Cl1 In1 Li1 P1 (space group R3m, rhombohedral); HSE06; calculated E_g (direct): 2.290 eV
tetragonal BaTiO3 (space group P4mm), +1% uniaxial strain along [100]; HSE06; calculated E_g (direct): 3.713 eV; vs experiment: unstrained BaTiO3 (tetragonal, P4mm): smallest direct gap 3.05 eV (single crystal, 298 K, from k^2 extrapolation, optical absorption edge)
ScCdInO4 (space group R3m), at 7.5 GPa; HSE06+D3(BJ)-ATM; calculated E_g (direct): 2.896 eV
Cd1 Li1 O4 P1 (space group I-4, tetragonal), +1.6% biaxial strain in the (110) plane, other dimensions held; GGA-PBE; calculated E_g (direct): 3.585 eV